Computed values

formula & space group & functional & V/N [Å3/atom] \\
\hline
ordered Sn$_{2.5}$Ge$_{0.5}$C$_2$ & Cm & MACE-MPA-0 (machine-learned potential) & 18.0 \\
NiRh$_2$Ru$_7$ & P3m1 & HSE06 & 13.0 \\